Simulation summary

a-Ta<sub>2</sub>O<sub>5</sub> with an OH site density of 4.7 sites/nm², reaction O-H* + HfCl4 → O-HfCl3* + HCl at a full inhibitor layer of butanethiol (bound by BuSH + OH* → C4H9S* + H2O; 3.1 per nm²), cell footprint 1.27 nm²
functional: optB88-vdW//r²SCAN+rVV10
remark: not checked against measurements; one patch of a glass that a learned potential made; the slab has a lower form
reaction energy (from the separated reactants to the separated products): -0.70 eV

interstitial H in amorphous In-Ga-Zn oxide (In:Ga:Zn = 1:1:2)
functional: HSE06 (relaxed in HSE06)
remark: a learned potential made the glass; not checked against measurements; the RPA puts such levels lower in energy; some of its traps are shallow in r2SCAN, and may ionise in a larger cell
standard deviation over sites of the transition level (+1/-1): 0.23 eV
standard deviation over sites of the transition level (+1/-1, after any downhill hop at each charge): 0.23 eV